Simulation summary

- the reaction Ni(iPr-amd)2* → Ni(CH3CH(CH3)NC(CH3)NC(CH3)CH3)(iPr-amd)* + H* on Al/Ni-terminated NiAl(110) precovered with 0.6 iPr-amd per nm², 1.64 nm² cell, iPr-amd: N,N'-diisopropylacetamidinate: optB88-vdW//rev-vdW-DF2 (remark: the same calculation in rev-vdW-DF2 missed its lab check on clean surfaces' barriers; the clean surface was searched harder than the layer; it binds differently on the clean surface) difference in gas-referenced transition-state energy between the covered and clean surfaces (covered − clean) 0.52 eV
- reaction Rh(acac)(cod)* → Rh(cod)* + acac* on Rh(111) precovered with 10.2 Si per nm², 1.57 nm² cell, acac: acetylacetonate, cod: 1,5-cyclooctadiene: optB88-vdW//rev-vdW-DF2 (remark: the same calculation in rev-vdW-DF2 missed its lab check on clean surfaces' barriers; only an estimate, as no saddle converged; it binds differently on the clean surface; the clean surface's value is doubtful) difference in gas-referenced transition-state energy between the covered and clean surfaces (covered − clean) -1.14 eV
- the reaction Si2H6* → 2 SiH3* on Si-terminated NbSi2(10-12) precovered with 13.7 Si per nm², 1.53 nm² cell: rev-vdW-DF2 (remark: this method missed its lab check on clean surfaces' barriers; the layer has a lower arrangement that the search missed; it binds differently on the clean surface; the clean surface's value is doubtful) difference in gas-referenced transition-state energy between the covered and clean surfaces (covered − clean) 1.26 eV
- reaction Ru(Me-amd)2(CO)2* → Ru(Me-amd)(CO)2* + Me-amd* on Ru(0001) precovered with 5.7 NH per nm², 1.59 nm² cell, Me-amd: N,N'-dimethylacetamidinate: optB88-vdW//rev-vdW-DF2 (remark: the same calculation in rev-vdW-DF2 missed its lab check on clean surfaces' barriers; the clean surface was searched harder than the layer; it binds differently on the clean surface) difference in gas-referenced transition-state energy between the covered and clean surfaces (covered − clean) 1.76 eV
- the reaction SiH2I2* → SiH2I* + I* on Si-terminated NiSi2(111) precovered with 5.2 CH2CHCH2 per nm², 1.15 nm² cell: r2SCAN+rVV10//rev-vdW-DF2 (remark: the same calculation in rev-vdW-DF2 missed its lab check on clean surfaces' barriers; the layer has a lower arrangement that the search missed; the barrier may be too high, as the path starts above the reactants' lowest state; the surface itself rearranges; the layer rearranges into a higher form than its reference, and a lower one may exist; the search may have missed a lower arrangement of the layer; only an estimate, as no saddle converged; it binds differently on the clean surface) difference in gas-referenced transition-state energy between the covered and clean surfaces (covered − clean) 1.46 eV
- the reaction HCOOH* → HCO* + OH* on Ir(111) precovered with 3.1 acac per nm², 1.61 nm² cell, acac: acetylacetonate: optB88-vdW//rev-vdW-DF2 (remark: the same calculation in rev-vdW-DF2 missed its lab check on clean surfaces' barriers; the layer has a lower arrangement that the search missed; counts from the reactant's rearranged layer; the top may be too high, as its layer is in a higher form than the reactant's; the search may have missed a lower arrangement of the layer; it binds differently on the clean surface; the clean surface's cell may differ in width) difference in gas-referenced transition-state energy between the covered and clean surfaces (covered − clean) 0.61 eV
- cleavage of Ta(CH<sub>3</sub>)<sub>3</sub>Cl<sub>2</sub>* into Ta(CH<sub>3</sub>)<sub>3</sub>Cl* + Cl* on an Al<sub>3</sub>Ta(110) slab terminated by Al and pre-covered by 5.0 C<sub>2</sub>H<sub>5</sub> per nm², 1.4 nm² of surface per periodic cell: optB88-vdW//rev-vdW-DF2 (remark: the same calculation in rev-vdW-DF2 missed its lab check on clean surfaces' barriers; the barrier may be too high, as the path starts above the reactants' lowest state; the layer rearranges into a higher form than its reference, and a lower one may exist; it binds differently on the clean surface) difference in gas-referenced transition-state energy between the covered and clean surfaces (covered − clean) 1.01 eV
- reaction CoCp(CO)2* → Co(cyclo[CCHCHCHCH])(CO)2* + H* on Si-terminated CoSi2(111) precovered with 6.1 I per nm², 1.49 nm² of surface per periodic cell: r2SCAN+rVV10//rev-vdW-DF2 (remark: the same calculation in rev-vdW-DF2 missed its lab check on clean surfaces' barriers; the layer rearranges into a higher form than its reference, and a lower one may exist; the search may have missed a lower arrangement of the layer; it binds differently on the clean surface) difference in gas-referenced transition-state energy between the covered and clean surfaces (covered − clean) 2.01 eV
- reaction Si3H8* → SiH3SiH2* + SiH3* on Ru/Si-terminated CsCl-type RuSi(110) precovered with 2.1 tmm per nm², 0.97 nm² cell, tmm: trimethylenemethane: RPBE//rev-vdW-DF2 (remark: the barrier may be far too high, as the path may not begin at the reactant's lowest pose; the layer rearranges into a higher form than its reference, and a lower one may exist; the clean surface was searched harder than the layer) difference in gas-referenced transition-state energy between the covered and clean surfaces (covered − clean) 1.28 eV
- reaction Mo(CH3C(O)CC(CH3)O)(acac)* → Mo(acac)* + CH3C(O)CC(CH3)O* on Mo(110) precovered with 11.4 O per nm², 1.75 nm² cell, acac: acetylacetonate: RPBE//rev-vdW-DF2 (remark: the layer has a lower arrangement that the search missed; the layer rearranges into a higher form than its reference, and a lower one may exist; the barrier may be too low, as DFT didn't follow the whole path; the clean surface was searched harder than the layer; the clean surface's cell may differ in width) difference in gas-referenced transition-state energy between the covered and clean surfaces (covered − clean) 3.44 eV
- reaction SiHCl3* → SiHCl2* + Cl* on Si-terminated PtSi(011) (axes b < a < c) precovered with 3.8 CH3 per nm², 1.58 nm² of surface per periodic cell: optB88-vdW//rev-vdW-DF2 (remark: the same calculation in rev-vdW-DF2 missed its lab check on clean surfaces' barriers; the saddle is mainly another motion than the bond's breaking; the clean surface's value is doubtful; it binds differently on the clean surface) difference in gas-referenced transition-state energy between the covered and clean surfaces (covered − clean) -0.08 eV
- dissociation of adsorbed SiH<sub>2</sub>Cl<sub>2</sub> into adsorbed SiHCl<sub>2</sub> and H on PF<sub>3</sub>-precovered Ni/Si-terminated NiSi(111) (2.6 PF<sub>3</sub>/nm²), 1.16 nm² of surface per periodic cell: r2SCAN+rVV10//rev-vdW-DF2 (remark: the same calculation in rev-vdW-DF2 missed its lab check on clean surfaces' barriers; the barrier may be too high, as the path starts above the reactants' lowest state; the layer rearranges into a higher form than its reference, and a lower one may exist; it binds differently on the clean surface) difference in gas-referenced transition-state energy between the covered and clean surfaces (covered − clean) 0.45 eV
- splitting of adsorbed MoOCl<sub>4</sub> into adsorbed MoOCl<sub>3</sub> and one Cl adatom on the Si-terminated (112) face of tetragonal MoSi<sub>2</sub> precovered with chlorine at an areal density of 6.5 atoms/nm², 1.24 nm² of surface per periodic cell: optB88-vdW//rev-vdW-DF2 (remark: the same calculation in rev-vdW-DF2 missed its lab check on clean surfaces' barriers; the saddle has no imaginary mode on a rigid slab; the surface itself rearranges; the layer rearranges into a higher form than its reference, and a lower one may exist; may include a further rebuilding of the surface; it binds differently on the clean surface) difference in gas-referenced transition-state energy between the covered and clean surfaces (covered − clean) 2.31 eV
- reaction SiH3N(CH3)2* → N(CH3)2* + SiH3* on Si-terminated MnP-type RhSi(011) (axes b < a < c) precovered with 3.8 CH2CHCH2 per nm², 1.58 nm² of surface per periodic cell: r2SCAN+rVV10//rev-vdW-DF2 (remark: the same calculation in rev-vdW-DF2 missed its lab check on clean surfaces' barriers; the layer has a lower arrangement that the search missed; the layer rearranges into a higher form than its reference, and a lower one may exist; only an estimate, as no saddle converged) difference in gas-referenced transition-state energy between the covered and clean surfaces (covered − clean) 0.49 eV
- the reaction Ni(CH2CHCH2)(Cp)* → Ni(cyclo[CCHCHCHCH])(CH2CHCH2)* + H* on Ni-terminated δ-Ni2Si(100) (axes b < a < c) precovered with 13.4 Si per nm², 1.05 nm² cell: r2SCAN+rVV10//rev-vdW-DF2 (remark: the same calculation in rev-vdW-DF2 missed its lab check on clean surfaces' barriers; the surface itself rearranges; DFT didn't follow the whole path; it binds differently on the clean surface) difference in gas-referenced transition-state energy between the covered and clean surfaces (covered − clean) 0.68 eV
- reaction Cu(hfac)(cod)* → Cu(cyclo[CCH2CH2CHCHCH2CH2CH])(hfac)* + H* on Al-terminated θ-CuAl2(001) precovered with 1.6 hfac per nm², 1.83 nm² cell, cod: 1,5-cyclooctadiene, hfac: hexafluoroacetylacetonate: RPBE//rev-vdW-DF2 (remark: the barrier may be far too high, as the path may not begin at the reactant's lowest pose; the surface itself rearranges; the layer rearranges into a higher form than its reference, and a lower one may exist; it binds differently on the clean surface) difference in gas-referenced transition-state energy between the covered and clean surfaces (covered − clean) 1.87 eV
- reaction Ru(dmbd)(CO)3* → Ru(CH3C(CH2)C(CH2)CH2)(CO)3* + H* on Al-terminated RuAl(100) precovered with 6.2 CH3 per nm², 1.61 nm² cell, dmbd: 2,3-dimethylbutadiene: r2SCAN+rVV10//rev-vdW-DF2 (remark: the same calculation in rev-vdW-DF2 missed its lab check on clean surfaces' barriers; the barrier may be too high, as the path starts above the reactants' lowest state; it binds differently on the clean surface) difference in gas-referenced transition-state energy between the covered and clean surfaces (covered − clean) 1.63 eV
- transfer of one fluorine atom from IrF<sub>6</sub>* to the surface, leaving IrF<sub>5</sub>*, on Al/Ir-terminated IrAl(110) at an initial coverage of 3.9 Al* per nm², 1.02 nm² of surface per periodic cell: r2SCAN+rVV10//rev-vdW-DF2 (remark: the same calculation in rev-vdW-DF2 missed its lab check on clean surfaces' barriers; only an estimate, as no saddle converged; the clean surface's value is doubtful) difference in gas-referenced transition-state energy between the covered and clean surfaces (covered − clean) -3.87 eV
- reaction Ti(CH3NCH2)(N(CH3)2)* → Ti(N(CH3)2)* + CH3NCH2* on Al-terminated Al3Ti(110) precovered with 8.6 C per nm², 1.4 nm² of surface per periodic cell: rev-vdW-DF2 (remark: this method missed its lab check on clean surfaces' barriers; the layer has a lower arrangement that the search missed; the barrier may be too high, as the path starts above the reactants' lowest state; the surface itself rearranges; may include a further rebuilding of the surface) difference in gas-referenced transition-state energy between the covered and clean surfaces (covered − clean) -1.29 eV
- reaction Si3H8* → SiH3SiH2SiH2* + H* on Si-terminated IrSi(011) (axes b < a < c) precovered with 4.4 PF3 per nm², 1.57 nm² of surface per periodic cell: rev-vdW-DF2 (remark: this method missed its lab check on clean surfaces' barriers; it binds differently on the clean surface; the clean surface's value is doubtful) difference in gas-referenced transition-state energy between the covered and clean surfaces (covered − clean) 1.18 eV
- SiH<sub>3</sub>Cl* → SiH<sub>2</sub>Cl* + H* on Br-precovered, Si-terminated tetragonal WSi<sub>2</sub>(112) (6.4 Br/nm²), 1.24 nm² of surface per periodic cell: r2SCAN+rVV10//rev-vdW-DF2 (remark: the same calculation in rev-vdW-DF2 missed its lab check on clean surfaces' barriers; the layer has a lower arrangement that the search missed; the surface itself rearranges; the layer rearranges into a higher form than its reference, and a lower one may exist; the clean surface's value is doubtful; it binds differently on the clean surface) difference in gas-referenced transition-state energy between the covered and clean surfaces (covered − clean) 0.87 eV
- TaF<sub>5</sub>(a) → TaF<sub>4</sub>(a) + F(a) on Si-terminated TaSi<sub>2</sub>(10-12) predosed to a coverage of 7.9 Cl atoms/nm², 1.53 nm² of surface per periodic cell: r2SCAN+rVV10//rev-vdW-DF2 (remark: the same calculation in rev-vdW-DF2 missed its lab check on clean surfaces' barriers; the surface itself rearranges; counts from the reactant's rearranged layer; the top may be too high, as its layer is in a higher form than the reactant's; may include a further rebuilding of the surface; it binds differently on the clean surface) difference in gas-referenced transition-state energy between the covered and clean surfaces (covered − clean) 1.71 eV
- reaction TiBr4* → TiBr3* + Br* on Al-terminated γ-TiAl(110) precovered with 6.6 C2H5 per nm², 1.37 nm² of surface per periodic cell: r2SCAN+rVV10//rev-vdW-DF2 (remark: the same calculation in rev-vdW-DF2 missed its lab check on clean surfaces' barriers; the barrier may be too high, as the path starts above the reactants' lowest state; the surface itself rearranges; the energy of spin polarization is rev-vdW-DF2's; the layer rearranges into a higher form than its reference, and a lower one may exist; may include a further rebuilding of the surface; the slab's lower magnetic state isn't used; it binds differently on the clean surface) difference in gas-referenced transition-state energy between the covered and clean surfaces (covered − clean) 3.57 eV
- the reaction Co(CH2CHCH2)(CO)3* → Co(CH2CHCH)(CO)3* + H* on Co/Si-terminated CoSi(100) precovered with 3.8 CO per nm², 1.56 nm² cell: rev-vdW-DF2 (remark: this method missed its lab check on clean surfaces' barriers; the clean surface was searched harder than the layer; the clean surface's value is doubtful; the clean surface's cell may differ in width; it binds differently on the clean surface) difference in gas-referenced transition-state energy between the covered and clean surfaces (covered − clean) 0.37 eV